DFT results

BEEF-vdW gives Cs2Ga3 (I4/mmm) (remark: doubtful: it includes the strain energy of another functional's geometry) an enthalpy of formation of -0.13 eV/atom.
In the lab, BiMnO3 (phase not stated) shows a saturation moment per atom of 0.72 μB (bulk, low temperature, per perovskite unit cell). r²SCAN+rVV10 gives GdFeO3-type bismuth manganese trioxide a net magnetization of 0.80 μB/atom.
r2SCAN meta-GGA gives a (100) slab of Ag5Cu3 (#107) (3.9 Å thick) a surface energy γ of 1.16 J/m^2.
SevenNet-l3i5 (machine-learned potential) predicts that a neutral missing F atom in F6HgNaRb (#149) (relative to the pure elements, supercell of 27 atoms) has an E_form of 0.61 eV.
r2SCAN meta-GGA predicts that a (110) slab of AlCuPtZr (#216) (6.7 Å thick) has a mean nearest-neighbour distance of 2.621 Å, a film thickness measured between the outermost atomic centers of 4.959 Å and a minimum nearest-neighbour distance of 2.553 Å.
HSE06 hybrid DFT predicts that a thin film exposing the (110) face of Hf2PdPt3 (t ≈ 7 Å, outermost Pd atoms replaced with Au) has a theoretical electronic band gap of 0.00 eV.
WC predicts that a (100) slab of Cu5Mg (#12) (15.5 Å thick) has an E_vac − E_F of 4.22 eV.
r2SCAN meta-GGA predicts that C4CaCdN4S4 (#5) has an isotropic shear modulus μ (Hill approximation) of 6.54 GPa, a Young's modulus (Voigt–Reuss–Hill average) of 17.07 GPa, a Poisson's ratio (Hill) of 0.305, an isotropic aggregate V_P of 3.158 km s⁻¹, a transverse sound velocity v_t of the polycrystalline aggregate of 1.672 km s⁻¹ and an elastic Debye temperature θ_D of 206.7 K.
As measured, bulk BaSnO3 (perovskite, Pm-3m) has a band gap of 3.0 eV (approximate). BLYP predicts that a (010) slab of barium metastannate (#15) (10.4 Å thick) has a theoretical electronic band gap of 1.66 eV.
DFT-LDA predicts that Fe2Pt3 (#43) has a theoretical electronic band gap of 0.00 eV.
r2SCAN meta-GGA predicts that Ag3Pt5 (#12) has an a-axis lattice constant of 12.22 Å, a b-axis lattice constant of 2.778 Å and a unit cell dimension c of 9.418 Å.
r2SCAN meta-GGA predicts that a neutral Ga vacancy in LaZn2GaGe (P4/nmm) (40-atom cell, from the pure elements) has an E_form of 1.31 eV.
DFT (PBEsol) predicts that a neutral missing Ge atom (site 2 of 2) in BaGe6Ir4 (#121) (relative to the pure elements, supercell of 33 atoms) (remark: doubtful) has an E_form of 1.26 eV.
DFT-LDA gives a (001) slab of ScTi3 (#63) (9.3 Å thick) (remark: doubtful: it includes the strain energy of another functional's geometry) a surface energy γ of 1.83 J/m^2.
DFT (PBEsol) predicts that a (100) slab of N4NbZr4 (#87) (3.5 Å thick) has an E_vac − E_F of 2.94 eV.
HLE17 gives the neutral Li interstitial in Hf2Se8SnZr (#10) (cell size N_atoms = 24) a near-Fermi-level density of states (DOS, window half-width ≈ 0.4 eV) of 0.214 states/eV per atom.
DFT-LDA predicts that cobalt monogermanide (#62) has a near-Fermi-level density of states (DOS, window half-width ≈ 0.2 eV) of 0.814 states/eV per atom.
HSE06 hybrid DFT predicts that the (100) surface of Ca2Pt2Sn (Immm) (8.9 Å film) has an E_vac − E_F of 3.74 eV.
r²SCAN+D3(BJ)-ATM gives a neutral Zn vacancy (next to 1 S, 1 Se and 2 Te) in Zn6S3Se2Te (Cm) (36-atom cell, from the pure elements) an E_form of 2.36 eV.
r2SCAN meta-GGA predicts that a Bi-for-Mg substitution in AgInMg2S4 (#121) (1/10 substitution) has an a-axis lattice constant of 5.810 Å, a unit cell dimension c of 11.45 Å, an average bond length at the dopant site (4 nearest neighbors) of 2.775 Å and a volume change per atom of 2.341 %.
r²SCAN+rVV10 gives a neutral native O interstitial in sodium metagermanate (#8) (relative to the pure elements, supercell of 36 atoms) (remark: doubtful: it includes the strain energy of another functional's geometry) an E_form of 1.36 eV.
DFT (PBEsol) predicts that a neutral Sb-on-Te antisite (site 1 of 2) in SbSi2Te3Y6 (#2) (relative to the pure elements, supercell of 36 atoms) has an E_form of 0.71 eV.
r2SCAN meta-GGA predicts that Ca4Al3GaAs4O4 (Cm) has a hole effective mass (harmonic mean over directions) of 0.305 m₀ and an enthalpy of mixing ΔH_mix from the P63mc end members CaAlAsO and CaGaAsO of 0.838 meV/atom.
HSEsol gives a Ta-for-Zr substitution (next to 3 C) in AlCNZr3 (#164) (1/18 substitution) a near-Fermi-level density of states (DOS, window half-width ≈ 0.4 eV) of 0.298 states/eV per atom.
r2SCAN meta-GGA gives HoMn2Si2 (#139) an enthalpy of formation of -0.66 eV/atom.
rVV10 predicts that Cu2MoSe4 (#121) has an enthalpy of formation of -0.30 eV/atom.
r2SCAN meta-GGA predicts that GdY3Sc4O12 (Pm) has an enthalpy of formation of -3.85 eV/atom.
rVV10 predicts that a freestanding sheet of stannous telluride (#62) (1L) has an ionisation energy of 4.36 eV.
r2SCAN meta-GGA predicts that NiS6Ta3 (#182) has a near-Fermi-level density of states (DOS, window half-width ≈ 0.4 eV) of 0.358 states/eV per atom, a spin polarization near the Fermi level of 7.64 % and a highest spin magnetic moment among all atomic sites of 1.173 μB.
HSE06 hybrid DFT gives a (100) slab of Cd2F5K (#71) (7.0 Å thick) an ionisation energy of 8.28 eV.
SOGGA gives the (010) surface of Sr2Ga2Al (C2/m) (4.6 Å film) (remark: doubtful) a near-Fermi-level density of states (DOS, window half-width ≈ 0.2 eV) of 0.598 states/eV per atom.
HSE06 hybrid DFT gives In3Ga2P2As3 (Cm) an a-axis lattice constant of 13.72 Å, a b-axis lattice constant of 4.127 Å, a unit cell dimension c of 10.14 Å, a density ρ of 5.113 g/cm^3, a mean nearest-neighbour distance of 2.482 Å and a lattice angle β of the conventional cell of 119.3 degrees.